Simulation summary

Within AMSET without the carriers' screening of phonons (r2SCAN's bands fitted to HSE06's, with spin-orbit coupling), tetragonal CdP$_{2}$ is found to have a μ$_{p}$ at 600 K from AMSET of 19 cm² V⁻¹ s⁻¹, a (S²σ)_max for hole doping (AMSET, T = 600 K) of 19.8 μW/(cm K²), a thermoelectric power from AMSET for 10¹⁹ holes/cm³ at 600 K of 483 μV/K, a dimensionless figure of merit at 600 K, optimized over hole concentration, for an assumed phonon thermal conductivity of 0.85, a μ$_{h}$ (AMSET, 600 K, second-best axis) of 14 cm² V⁻¹ s⁻¹ and a hole POP scattering rate at 600 K (undoped crystal) of 78.4 per ps.